{"compound": "silicon (Si)", "system": "Fe_Si, energetically preferred configuration in each charge state", "method": "HSE06", "remark": "a charge isn't stable at this strain", "change in formation energy at +2% biaxial strain in the (001) plane in the most favourable orientation (charge +1, Fermi level at the valence band top) [meV]": 18}